Calculated properties

Formula	Space group	System	Method	Remark	Result
MgZrSn	P4/nmm	-	DFT (PBEsol)	-	enthalpy of formation -0.4 eV/atom
Ti₂ZrMoSeS₇	Cm	-	DFT (r2SCAN)	doubtful: it includes the strain energy of another functional's geometry	Ti$_2$ZrMoSe$_8$–Ti$_2$ZrMoS$_8$ mixing energy (C2/m endmembers as reference) -1.625 meV/atom
cubic Tl$_2$ReCl$_6$	Fm-3m	substitutional zinc on the thallium site (ZnTl), substituted fraction x = 1/8	r2SCAN+rVV10	not the ground state; doubtful	total magnetization of the cell 11 μB; largest atomic spin magnetic moment 1.990 μB
monoclinic TaRh (001)	P2/m	4.5 Å thick	DFT (r2SCAN)	-	electronic density of states near the Fermi level (within about 0.2 eV) 1.161 states/eV per atom